| formula | space group | case | theory | remark | γ_surf [J m⁻²] |
|---|---|---|---|---|---|
| TiAlCaN₃(110) | Cc, monoclinic | - | r2SCAN | may be polar | 1.66 |
| Sr3LaAgMn2O9 | P321 | (10-11) surface | r²SCAN+U | may be polar | 1.19 |
| (C₂H₆)(CH₄)(HCl)₂(PBrF₂) | P1, triclinic | (011)-oriented surface | r²SCAN+rVV10 | perhaps lowered by a distortion | 0.08 |
| Sn₄Zn₂Li₃(0001) | P6₃/mmc, hexagonal | - | r2SCAN | - | 0.33 |